We ran HSE06 on Au8Zn2Cd (space group C2/m) and found that its theoretical band gap is 0.00 eV.
In the lab, ZrS3 (ZrSe3 type, P21/m) at ambient pressure shows a smallest direct gap of 2.57 eV (single crystal, E perpendicular to b, optical absorption). We ran LDA on ZrS3 (space group #63) (at 3 GPa) and found that its theoretical smallest direct gap is 0.653 eV.